Computed values

4H-tin(IV) sulfide, point defect Nb_Sn / DD-RSH-CAM / acceptor ionization energy (0/-) 2.00 eV / Ec − ε(0/-) 0.53 eV
lithium metatantalate (LiTaO3) (space group Pnma), point defect O_i / r2SCAN with HSE06 band edges (remark: further charges may be stable) / ε(2+/0) − Ev 1.09 eV / Ec − ε(2+/0) 3.15 eV
chalcopyrite CdSiAs2 (space group I-42d), As on Cd's site / HSE06 hybrid DFT (remark: further charges may be stable) / ε(+/0) − Ev 0.90 eV / donor ionization energy (+/0) 0.53 eV / acceptor ionization energy (0/-) 1.18 eV / Ec − ε(0/-) 0.25 eV
chalcopyrite BCuSe2, point defect N_Se / HSE06 hybrid DFT / acceptor ionization energy (0/-) 0.07 eV / Ec − ε(0/-) 2.33 eV
Cu2CdSnTeSe3 (space group Cm), Sb on Sn's site / HSE06 hybrid DFT / ε(+/0) − Ev 0.44 eV / donor ionization energy (+/0) 0.16 eV
Al6Ge5 (space group R-3c), point defect Va_Ge, crystallographic site 18e, x/a = 0.35, y/b = 0, z/c = 0.25 / HSE06 hybrid DFT / ε(3-/4-) − Ev 0.67 eV / Ec − ε(3-/4-) 0.16 eV
rutile (titania), point defect B_i / HSE06 hybrid DFT / ε(3+/2+) − Ev 3.24 eV / Ec − ε(3+/2+) 0.16 eV
TbPtSb (space group F-43m), Tb vacancy / HSE06 hybrid DFT (remark: 4f levels left out) / acceptor ionization energy (0/-) 0.01 eV / Ec − ε(0/-) 0.80 eV / ε(-/2-) − Ev 0.05 eV / Ec − ε(-/2-) 0.77 eV / ε(2-/3-) − Ev 0.11 eV / Ec − ε(2-/3-) 0.70 eV